KBe2BO3F2 in R32, at 20 GPa
functional: GGA-PBEsol
lowest q = 0 optical phonon frequency ν_opt (minus sign if imaginary): 195.3 1/cm
ε∞ (isotropic average): 2.735
isotropically averaged refractive index n(λ → ∞): 1.654
linear birefringence (e-ray index minus o-ray index): -0.040
measured: KBe2BO3F2 (R32) at ambient pressure: refractive index = 1.41 (at 400 nm, along c), size of the birefringence = 0.08 (single crystal, at 200 nm)

Ga4PAs2Sb in Pmm2
functional: GGA-PBEsol
lowest q = 0 optical phonon frequency ν_opt (minus sign if imaginary): 55.34 1/cm

2H delafossite copper(I) aluminate, ε_[0001] = -1.5%, uniaxial
functional: rigid-ion Morse (force field)
lowest q = 0 optical phonon frequency ν_opt (minus sign if imaginary): -110.6 1/cm

NaTl-type LiZn in Fd-3m
functional: GGA-PBE
lowest q = 0 optical phonon frequency ν_opt (minus sign if imaginary): 137.8 1/cm

InAl2BP4 in P3m1, ε_[0001] = +0.75%, uniaxial
functional: r²SCAN
lowest q = 0 optical phonon frequency ν_opt (minus sign if imaginary): 58.27 1/cm

GaAl3N4 in P-43m, external pressure of 8 GPa
functional: GGA-PBEsol
lowest q = 0 optical phonon frequency ν_opt (minus sign if imaginary): 243.3 1/cm
ε∞ (isotropic average): 4.834
isotropically averaged refractive index n(λ → ∞): 2.199
linear birefringence (e-ray index minus o-ray index): 0.000

GaAlP2 in P3m1, external pressure of 2 GPa
functional: PET-OMAD-S (machine-learned potential)
lowest q = 0 optical phonon frequency ν_opt (minus sign if imaginary): 63.77 1/cm

Ir5Ge2Si3 in P4/mmm
functional: GGA-PBEsol
lowest q = 0 optical phonon frequency ν_opt (minus sign if imaginary): -36.83 1/cm